Calculated properties

Within HSE06 + Boltzmann transport with a constant relaxation time, YPd3S4 (Pm-3n) (r2SCAN structure) (remark: the same calculation in r2SCAN missed its lab check on Hall coefficients for a constant mean free path; the mean Hall coefficient's sign depends on the scattering that is assumed) is found to have an ordinary weak-field Hall coefficient at 295 K (negative if electron-like) of -4.76 ×10⁻¹⁰ m³/C.
Hg₃NbF₆ (P3̄1m, no. 162) (cell and coordinates from the r²SCAN meta-GGA) was studied in r²SCAN + SOC + Boltzmann transport with a constant mean free path (remark: the same calculation in r2SCAN missed its lab check; without dispersion, so weakly bound layers or chains may lie too far apart; the mean Hall coefficient's sign depends on the scattering that is assumed; may not be converged; so anisotropic that a polycrystal's value can lie far from the mean; numerically unsure, as it hardly conducts in one direction), where its ordinary weak-field Hall coefficient at 295 K (negative if electron-like) (field along a) equals -1.87 ×10⁻¹⁰ m³/C, its ordinary weak-field Hall coefficient at 295 K (negative if electron-like) (field along c) equals -2.12 ×10⁻¹⁰ m³/C and its ordinary weak-field Hall coefficient at 295 K (negative if electron-like) (averaged over directions) equals -1.96 ×10⁻¹⁰ m³/C.
Within HSE06 + Boltzmann transport with a constant mean free path, half-Heusler MgCuSb (cell and coordinates from the r²SCAN meta-GGA) (remark: the same calculation in r2SCAN missed its lab check) is found to have an ordinary weak-field Hall coefficient at 295 K (negative if electron-like) of 5.36 ×10⁻¹⁰ m³/C.
Within HSE06 + Boltzmann transport with a constant mean free path, TiRuP (P6̄2m, no. 189) (cell and coordinates from the r²SCAN meta-GGA) (remark: the same calculation in r2SCAN missed its lab check; a component's sign depends on the scattering that is assumed; so anisotropic that a polycrystal's value can lie far from the mean) is found to have an ordinary weak-field Hall coefficient at 295 K (negative if electron-like) (field along a) of 4.06 ×10⁻¹⁰ m³/C, an ordinary weak-field Hall coefficient at 295 K (negative if electron-like) (field along c) of 8.47 ×10⁻¹⁰ m³/C and an ordinary weak-field Hall coefficient at 295 K (negative if electron-like) (averaged over directions) of 5.53 ×10⁻¹⁰ m³/C.
La₂BiN (P4/nmm, no. 129) (cell and coordinates from the r²SCAN meta-GGA) was studied in PBEsol + Boltzmann transport with a constant relaxation time (remark: the same calculation in r2SCAN missed its lab check on Hall coefficients for a constant mean free path; without dispersion, so weakly bound layers or chains may lie too far apart; it has a gap, or nearly one, in some functional, so may be no metal), where its ordinary weak-field Hall coefficient at 295 K (negative if electron-like) (field along a) equals 62.0 ×10⁻¹⁰ m³/C, its ordinary weak-field Hall coefficient at 295 K (negative if electron-like) (field along c) equals -290 ×10⁻¹⁰ m³/C and its ordinary weak-field Hall coefficient at 295 K (negative if electron-like) (averaged over directions) equals -55.2 ×10⁻¹⁰ m³/C.
Within PBEsol + Boltzmann transport with a constant mean free path, La3Tl5 (Cmcm) (r2SCAN structure, axes b < a < c) (remark: the same calculation in r2SCAN missed its lab check) is found to have an ordinary weak-field Hall coefficient at 295 K (negative if electron-like) (field along a) of -4.26 ×10⁻¹⁰ m³/C, an ordinary weak-field Hall coefficient at 295 K (negative if electron-like) (field along b) of -1.55 ×10⁻¹⁰ m³/C, an ordinary weak-field Hall coefficient at 295 K (negative if electron-like) (field along c) of 0.403 ×10⁻¹⁰ m³/C and an ordinary weak-field Hall coefficient at 295 K (negative if electron-like) (averaged over directions) of -1.80 ×10⁻¹⁰ m³/C.
Within PBEsol + Boltzmann transport with a constant mean free path, CuBe2 (Fd-3m) (r2SCAN structure) (remark: the same calculation in r2SCAN missed its lab check; the mean Hall coefficient's sign depends on the scattering that is assumed) is found to have an ordinary weak-field Hall coefficient at 295 K (negative if electron-like) of 0.449 ×10⁻¹⁰ m³/C.
Within PBEsol + Boltzmann transport with a constant relaxation time, Pd₅HgSe (P4/mmm, no. 123) (cell and coordinates from the r²SCAN meta-GGA) (remark: the same calculation in r2SCAN missed its lab check on Hall coefficients for a constant mean free path; a component's sign depends on the scattering that is assumed) is found to have an ordinary weak-field Hall coefficient at 295 K (negative if electron-like) (field along a) of 5.70 ×10⁻¹⁰ m³/C, an ordinary weak-field Hall coefficient at 295 K (negative if electron-like) (field along c) of 1.11 ×10⁻¹⁰ m³/C and an ordinary weak-field Hall coefficient at 295 K (negative if electron-like) (averaged over directions) of 4.17 ×10⁻¹⁰ m³/C.
Rh₆Sn₄B (P6₃/mmc, no. 194) (cell and coordinates from the r²SCAN meta-GGA) was studied in r²SCAN + SOC + Boltzmann transport with a constant relaxation time (remark: the same calculation in r2SCAN missed its lab check on Hall coefficients for a constant mean free path; a component's sign depends on the scattering that is assumed; so anisotropic that a polycrystal's value can lie far from the mean), where its ordinary weak-field Hall coefficient at 295 K (negative if electron-like) (field along a) equals 10.3 ×10⁻¹⁰ m³/C, its ordinary weak-field Hall coefficient at 295 K (negative if electron-like) (field along c) equals -6.76 ×10⁻¹⁰ m³/C and its ordinary weak-field Hall coefficient at 295 K (negative if electron-like) (averaged over directions) equals 4.58 ×10⁻¹⁰ m³/C.
Within r²SCAN + Boltzmann transport with a constant mean free path, NiPdAs (P-62m) (r2SCAN structure) (remark: this method missed its lab check; the bands' parts of the mean Hall coefficient nearly cancel, so unequal scattering could change even its sign) is found to have an ordinary weak-field Hall coefficient at 295 K (negative if electron-like) (field along a) of 0.917 ×10⁻¹⁰ m³/C, an ordinary weak-field Hall coefficient at 295 K (negative if electron-like) (field along c) of -0.568 ×10⁻¹⁰ m³/C and an ordinary weak-field Hall coefficient at 295 K (negative if electron-like) (averaged over directions) of 0.422 ×10⁻¹⁰ m³/C.
Within LAK + Boltzmann transport with a constant relaxation time, B2 PdCu (cell and coordinates from the r²SCAN meta-GGA) (remark: the same calculation in r2SCAN missed its lab check on Hall coefficients for a constant mean free path; the mean Hall coefficient's sign depends on the scattering that is assumed) is found to have an ordinary weak-field Hall coefficient at 295 K (negative if electron-like) of -1.26 ×10⁻¹⁰ m³/C.
CsHg (P1̄, no. 2) (r2SCAN-relaxed structure, a < b < c) was studied in r²SCAN + Boltzmann transport with a constant relaxation time (remark: this method missed its lab check on Hall coefficients for a constant mean free path; the mean Hall coefficient's sign depends on the scattering that is assumed), where its ordinary weak-field Hall coefficient at 295 K (negative if electron-like) (averaged over directions) equals -2.17 ×10⁻¹⁰ m³/C.